Calculated properties

## gaseous RhClBr2, name: dibromochlororhodium
binary-encounter-Bethe (BEB) theory on Hartree-Fock orbitals with an ωB97M-V threshold results
remark: not checked against measurements; Hartree-Fock's electronic state may differ from DFT's; a ground state's spin is unsure
maximum total electron ionization cross section σ_max: 15.1 Å²
electron kinetic energy at the ionisation cross-section peak (E_peak): 70 eV

## Si dangling bond with one back bond each to Ge, O and Si near the SiO2/Si0.5Ge0.5(001) interface (Si0.5Ge0.5 strained to Si), 0.7 Å into the Si0.5Ge0.5 from interface 2, total charge 0, reaction: Si• + H2 → Si-H + H
HSE06 + transition-state theory with a kT/h prefactor results
remark: one path at one site in one model; the released atom ends up bonded, not free; this method missed its lab check
log10 of the ZPE-corrected forward rate constant in s⁻¹ at 125 °C: 8.8
log10 of the ZPE-corrected forward rate constant in s⁻¹ at 400 °C: 10.7
log10(k_rev/s⁻¹) with zero-point energy correction at 125 °C: 7.1
log10(k_rev/s⁻¹) with zero-point energy correction at 400 °C: 9.7

## the reaction CH3C(O)2CHC(CH3)O* + O* → CH3C(O)2CHC(CH2)O* + OH* on Ru(10-15)
harmonic transition-state theory on optB88-vdW//rev-vdW-DF2 results
remark: the same calculation in rev-vdW-DF2 missed its lab check on barriers
log10 of the forward rate constant in s⁻¹ at 200 °C, per site at unit coverages: 0.3
log10 of the forward rate constant in s⁻¹ at 300 °C, per site at unit coverages: 2.4
log10 of the forward rate constant in s⁻¹ at 400 °C, per site at unit coverages: 3.9
log10(k_rev/s⁻¹) at 300 °C, per site at unit coverages: 0.4

## monoclinic ZrO2, Ca_Zr center, minimum-energy configuration at every charge state
DD-r²SCAN results
remark: a doubtful state; not checked against measurements
lowest eigenvalue of the elastic dipole tensor in charge state 0 (positive for lattice expansion): -0.4 eV
median of the three elastic dipole tensor eigenvalues for the defect with charge 0 (positive when the crystal tends to expand): 8.7 eV
elastic dipole tensor, max. principal value (q = 0, > 0 for expansion): 16.6 eV

## interstitial Cl in amorphous In-Ga-Zn-O with an In:Ga:Zn atomic ratio of 4:1:1, at a site where it relaxes in charge state -1 to a chloride ion with Cl–In bond lengths of 2.59, 2.72 and 2.72 Å, Fermi level at the CBM, relative to ½Cl2
DD-PBE0 results
remark: a learned potential made the glass; not checked against measurements; one site in one model
charged-state formation energy (q = -1): -0.80 eV

## clean (100)-oriented TiN surface, reaction Zr(NMe2)4 → C8H23N4Zr* + H* (by C-H scission, on the surface's metal atoms; Zr(NMe2)4 = tetrakis(dimethylamido)zirconium) at a full inhibitor layer of acetic acid (bound by AcOH → C2H3O2* + ½ H2; 5.6 per nm²), at a gas pressure of 10 Pa, in a 1.78 nm² simulation cell
transition-state theory on r²SCAN+rVV10 results
remark: not checked against measurements; from a constrained structure, not a true saddle; its electronic state is in doubt; with estimated vibrations
base-10 logarithm of the Arrhenius A factor for reaction from the adsorbed precursor state in s⁻¹ at 250 °C: 7.4
log10 of the rate constant from the adsorbed state in s⁻¹ at 250 °C: -20.5

## gas-phase oxidative addition CoCp(CO) + CH3OH → CoH(CH3O)Cp(CO)
transition-state theory with Eckart tunneling on ωB97M-V//ωB97X-D3(BJ) results
remark: this method missed its lab check on rates; needs a change of spin, so may be far slower; may be far slower at low pressure
log10(k_∞/cm³ molecule⁻¹ s⁻¹) at 100 °C on the singlet surface: -29.8
log10(k_∞/cm³ molecule⁻¹ s⁻¹) at 200 °C on the singlet surface: -26.8
log10(k_∞/cm³ molecule⁻¹ s⁻¹) at 300 °C on the singlet surface: -24.8
log10(k_∞/cm³ molecule⁻¹ s⁻¹) at 400 °C on the singlet surface: -23.3

## single Au adatom on the Ta(110) surface
r²SCAN+rVV10 results
d(ad–Ta), shortest, most stable site: 2.67 Å
vertical distance above the outermost atom of the clean surface, at the minimum-energy site: 2.01 Å
Bader charge at the most stable site: -0.74 e
adatom local spin magnetic moment, magnitude, by Hirshfeld analysis at the energetically most favourable site: 0.00 μ_B

## a 3-atom Sb cluster on α-cristobalite SiO2(101) with 4.9 F per nm², unreacted with the surface
rev-vdW-DF2 results
remark: the same calculation in r2SCAN+rVV10 missed its lab check
energy of the heaped or upright form less the flat-lying form: 0.03 eV

## gaseous InCl2(NSi2H6), name: dichloro(disilylamido)indium
ωB97M-V//ωB97X-D3(BJ) results
energy of the optimised anion relative to the vertically formed anion: -1.48 eV

## AlMe2Cl adsorbed on fluorinated β-Ga2O3(010), with 2.9 terminal F and 8.7 bridging F per nm², coverage 0.73 per nm², intact
RPBE-D3//r²SCAN+rVV10 results
remark: not checked against measurements; the surface is metastable, as it has a lower form; at best metastable, as a reacted form is lower in r2SCAN+rVV10
E_ads (vs. ½ [AlMe2Cl]2): -1.12 eV

## adsorbed Ni(PF3)4 on bare Cu(111), non-dissociative adsorption, θ = 1.14 nm⁻²
r²SCAN+rVV10 results
remark: at best metastable, as a reacted form is lower in r2SCAN+rVV10
E_def(surface): 0.00 eV
E_def(adsorbate): 0.01 eV
adsorbate-surface interaction energy relative to the deformed fragments: -0.68 eV
adsorption energy contribution from nonlocal vdW correlation: -0.57 eV

## B3-type AlN with cation-site occupancies of 16.7% Zn and 16.7% Hf, fully relaxed, single Al32Zn8Hf8N48 SQS
r²SCAN+rVV10 results
remark: not checked against measurements
lattice constant a: 4.493 Å

## stack of two antiparallel PtSe2 monolayers slipping from the AbC AcB to the AbC BaC stacking sequence, stacking listed bottom to top, anions in uppercase
r²SCAN+rVV10 results
remark: not checked against measurements
shear domain wall energy (Frenkel-Kontorova model): 0.895 eV/nm
tensile domain-wall energy per unit length in the FK model: 1.492 eV/nm
FK-model width of a tensile domain boundary: 5.21 nm

## La-doped polar orthorhombic Hf0.5Zr0.5O2 (Pca2₁) with La on 18.8% of cation sites and charge-compensating vacancies on 4.69% of O sites, fully relaxed (zero stress), one Hf13Zr13La6O61 SQS realization, single ferroelectric domain, Voigt axes 1 ∥ long lattice vector and 3 ∥ P counted from fluorite
r²SCAN+rVV10 results
remark: the polar phase is strongly distorted
clamped-ion elastic stiffness C33: 393 GPa

## Sr-doped polar orthorhombic ZrO2 (Pca2₁) with Sr on 3.12% of cation sites and charge-compensating vacancies on 1.56% of O sites, (001) film, in-plane biaxial strain +3%, a single quasi-random Zr31SrO63 configuration, best (lowest) unconstrained path found for reversing P in 32 f.u.
HSE06 on r²SCAN+rVV10 geometries results
calculated E_g (at the transition state): 5.03 eV

## gaseous Re(OMe), name: methoxorhenium
ωB97M-V//ωB97X-D3(BJ) results
Re 6s weight in the hole orbital created by vertical ionization: 80 %
Re 5d weight in the hole orbital created by vertical ionization: 17 %
root-mean-square (RMS) radius of the orbital from which the electron is removed in vertical ionization: 1.8 Å

## rutile TiO2 with 1 Ti replaced by Si in a supercell of 8 formula units, coherent (101) epilayer on MoO2 substrate, SG P1
DFT (PBEsol) results
remark: not checked against measurements
energy of the strained cell relative to the stress-free cell: 100.4 meV per formula unit
average in-plane stress (tensile positive): 8.5 GPa
in-plane strain imposed via the basal lattice parameter (positive = tensile): 6.48 %
in-plane epitaxial strain applied through c (positive for tension): -4.80 %

## HfZrO4 (Pc), v_O–C_O pair, polar orthorhombic host with alternating hafnium and zirconium (001) planes, +2 charge state, on two oxygen sites, one with 2 Hf neighbors at 2.04–2.14 Å and 1 Zr at 2.17 Å, one with 2 Zr at 2.03–2.16 Å and 1 Hf at 2.13 Å
r2SCAN meta-GGA results
remark: such values missed their lab check, which had only other elements
initial-state ΔBE(Zr 3d) vs. defect-free crystal (single atom at r = 2.4 Å from defect center): -0.27 eV
initial-state ΔBE(Zr 3d) vs. defect-free crystal (single atom at r = 3.6 Å from defect center): 0.35 eV
initial-state ΔBE(Zr 3d) vs. defect-free crystal (single atom at r = 3.8 Å from defect center): 0.28 eV

## Ag_5 cluster on the clean InP(110) surface, without surface reaction
r²SCAN+rVV10 results
remark: this method missed its lab check; may include a change of the surface itself; rests on an intact structure that is metastable against reacting with the surface; the flat form isn't level
energy of the heaped or upright form less the flat-lying form: 0.44 eV

## 3R-ZrCl2
RPBE//rev-vdW-DF2 results
remark: on a k-mesh that can miss the band edges
calculated E_g: 0.91 eV

## isolated Ba⁰–Hf⁰ atom pair, lowest electronic state found, unrestricted calculation
scalar-relativistic r²SCAN results
⟨S²⟩ at 1.5 Å: 6.01
⟨S²⟩ at 1.6 Å: 6.02
⟨S²⟩ at 1.8 Å: 6.02
⟨S²⟩ at 2 Å: 6.07
⟨S²⟩ at 2.2 Å: 6.02
⟨S²⟩ at 2.4 Å: 6.04

## a-InGaZnO4 (low density, 5.24 g/cc), O atom (bonded to 1 In, 1 Ga and 1 Zn; 4.00 Å from the defect) at interstitial H (charge -1; as a hydroxyl; nearest metals Zn at 2.4 Å, Zn at 2.4 Å, Ga at 2.7 Å, In at 3.0 Å and Zn at 3.4 Å)
LAK on r²SCAN geometries results
remark: such values missed their lab check; a learned potential made the glass; metals trap two of the electrons, and in HSE06 such forms are almost never as stable as charge +1; includes a lasting rearrangement of the glass
¹⁷O quadrupole coupling constant (C_Q): 5.51 MHz

## zinc-blende SiGe, H_i–v_Si pair, an ordered alloy, charge -2, spin 1/2, about Cs symmetry, nucleus: Si with 4 Ge at 2.40 to 2.42 Å, 6.3 Å from the atom with the most spin, mean of 2 alike
HSE06 hybrid DFT results
Voronoi atomic spin population ρ: 0.018 electrons
N_s↑ − N_s↓ in the atom's PAW sphere: 0.001 electrons
p-projected spin magnetization within the atom's PAW sphere: 0.007 electrons